Computed values

Task: estimate the GGA-PBE result for TiW (Cmmm, orthorhombic) (+0.8% equibiaxial strain in (010)).
Answer: length of lattice vector a 3.199 Å, unit-cell edge length b 4.510 Å, lattice parameter c 4.523 Å, calculated density 11.79 g/cm3, average distance from each atom to its closest neighbor 2.765 Å and shortest center-to-vertex distance in the W coordination polyhedron 2.765 Å

Q: What does GGA-PBEsol give for HfWO<sub>4</sub> (P4/mmm, tetragonal) (+3% equibiaxial strain in (110))?
A: The length of lattice vector a is 3.554 Å, the lattice parameter c is 5.003 Å, the calculated density is 11.22 g/cm3, the average distance from each atom to its closest neighbor is 2.155 Å, the shortest center-to-vertex distance in the W coordination polyhedron is 2.146 Å and the longest W–X distance (X = first-shell neighbor) is 2.146 Å.

Task: estimate the GGA-PBEsol result for InGaAlSb<sub>3</sub> (P3m1, trigonal) (-1.2% equibiaxial strain in (0001)).
Answer: length of lattice vector a 4.368 Å, lattice parameter c 10.92 Å, calculated density 5.308 g/cm3, average distance from each atom to its closest neighbor 2.670 Å, shortest center-to-vertex distance in the Ga coordination polyhedron 2.653 Å and longest Ga–X distance (X = first-shell neighbor) 2.664 Å

Task: estimate the GGA-PBEsol result for SiGe (P3m1, trigonal).
Answer: length of lattice vector a 3.933 Å, lattice parameter c 19.21 Å, calculated density 3.898 g/cm3, average distance from each atom to its closest neighbor 2.387 Å, shortest center-to-vertex distance in the Si coordination polyhedron 2.345 Å and longest Si–X distance (X = first-shell neighbor) 2.410 Å

Q: What does GGA-PBEsol give for rock-salt GeS (Fm-3m) (at 5 GPa)?
A: The length of lattice vector a is 5.228 Å, the calculated density is 4.865 g/cm3, the average distance from each atom to its closest neighbor is 2.614 Å, the shortest center-to-vertex distance in the Ge coordination polyhedron is 2.614 Å, the longest Ge–X distance (X = first-shell neighbor) is 2.614 Å and the volume change is -5.957 %.
When GeS (amorphous) at ambient pressure is measured, the density is 3.31 g/cm³ (freshly precipitated powder).

Q: What does GGA-PBE give for GaAl2SbAs2 (I-4m2) (at 4 GPa)?
A: The length of lattice vector a is 4.096 Å, the lattice parameter c is 17.36 Å, the calculated density is 4.508 g/cm3, the average distance from each atom to its closest neighbor is 2.483 Å, the shortest center-to-vertex distance in the Sb coordination polyhedron is 2.600 Å and the longest Sb–X distance (X = first-shell neighbor) is 2.600 Å.

Q: What does GGA-PBE give for Sr<sub>3</sub>Co<sub>3</sub>Cu<sub>5</sub>Cd<sub>4</sub> (P6<sub>3</sub>mc, hexagonal)?
A: The length of lattice vector a is 9.344 Å and the lattice parameter c is 7.845 Å.

Q: What does GGA-PBE give for AuInTe<sub>2</sub> (R3m, rhombohedral)?
A: The length of lattice vector a is 4.627 Å, the lattice parameter c is 22.50 Å, the calculated density is 6.769 g/cm3 and the average distance from each atom to its closest neighbor is 2.788 Å.